| formula | space group | case | theory | result |
|---|---|---|---|---|
| SrZn3Ga | I4mm | - | PBEsol | density of states within about 0.4 eV of the Fermi energy 0.439 states/eV per atom |
| NbAlC | P4/nmm, tetragonal | neutral Nb monovacancy, 48 atoms per supercell | optB88-vdW | density of states within about 0.4 eV of the Fermi energy 0.438 states/eV per atom |
| MgScRh4 | F-43m, cubic | neutral Mg monovacancy, 24 atoms per supercell | v2-sregTM | density of states within about 0.4 eV of the Fermi energy 0.896 states/eV per atom |
| NbMoHfTiO8 | P2, monoclinic | - | LDA | density of states within about 0.4 eV of the Fermi energy 0.344 states/eV per atom; electron spin polarization in an energy window around EF 52.82 %; maximum local spin moment 1.256 μ_B |
| NbRh3 | Pm-3m | Pt substituting for Rh, 3.7% Pt | r2SCAN | density of states within about 0.4 eV of the Fermi energy 0.566 states/eV per atom |
| Mn2Fe2PdNi | Amm2, orthorhombic | - | HSE06 | density of states within about 0.4 eV of the Fermi energy 0.345 states/eV per atom; electron spin polarization in an energy window around EF -44.13 %; maximum local spin moment 3.790 μ_B |
| IrPtNi2Al4 | Cm, monoclinic | Ni-site Pd (next to 8 Al, 4 Ir, 1 Ni and 1 Pt), substituted fraction x = 1/8 | r2SCAN | density of states within about 0.4 eV of the Fermi energy 0.411 states/eV per atom |
| Sr2Rh4AgSn3 | P-4m2, tetragonal | neutral antisite Ag on the Rh sublattice (site 2 of 3), 30 atoms per supercell | SOGGA11 | density of states within about 0.4 eV of the Fermi energy 0.527 states/eV per atom |
| full-Heusler Co2FeSi | - | Fe-site Ag, substituted fraction x = 1/8 | r2SCAN | density of states within about 0.4 eV of the Fermi energy 0.230 states/eV per atom; electron spin polarization in an energy window around EF 40.57 %; total magnetic moment per cell 41 μ_B; maximum local spin moment 3.075 μ_B |
| TaNi2Si2 | Fmmm, orthorhombic | - | LDA | density of states within about 0.4 eV of the Fermi energy 0.498 states/eV per atom |
| Y5Ge3O | P6_3/mcm, hexagonal | - | r2SCAN | density of states within about 0.4 eV of the Fermi energy 0.381 states/eV per atom |
| Hf6C5O | C2/m, monoclinic | neutral C monovacancy (site 2 of 3), 36 atoms per supercell | r²SCAN+SOC | density of states within about 0.4 eV of the Fermi energy 0.198 states/eV per atom |